| Formula | System | Functional | Remark | 0 K thermochemical threshold energy [eV] |
|---|---|---|---|---|
| the gas-phase dissociative ionization e⁻ + RuH(iPr-amd)(CO)2 → RuH(CO)2⁺ + iPr-amd + 2 e⁻ | iPr-amd: N,N'-diisopropylacetamidinato | B2GP-PLYP-D3(BJ)//ωB97X-D3(BJ) | not checked against measurements | 12.12 |
| gas-phase dissociative ionization e⁻ + TiF(NMe2) → TiF + NMe2⁺ (rearranged) + 2 e⁻ | - | CCSD(T)//ωB97X-D3(BJ) | not checked against measurements | 9.53 |
| gas-phase DI process e⁻ + TiCl4(C4H8O) → TiCl3(C4H8O)⁺ + Cl + 2 e⁻ | thf: tetrahydrofuran | B2GP-PLYP-D3(BJ)//ωB97X-D3(BJ) | not checked against measurements | 10.02 |
| gas-phase DEA to InCl2(hmds) forming InCl2⁻ + hmds | hmds: bis(trimethylsilyl)amido | r2SCAN-D4//ωB97X-D3(BJ) | not checked against measurements | -0.14 |